crystal, system, method, remark, ⁶⁷Zn quadrupolar coupling constant C_Q [MHz]
amorphous InGaZnO4 of low density (4.75 g/cm³), "Zn atom (bonded to 3 O; 3.20 Å from the defect) at interstitial H (charge +1; as a hydroxyl; nearest metals Ga at 2.4 Å, Zn at 2.5 Å, Zn at 2.7 Å, Zn at 2.7 Å and Zn at 3.2 Å)", LAK on r2SCAN geometries, such values missed their lab check; a learned potential made the glass, 57.5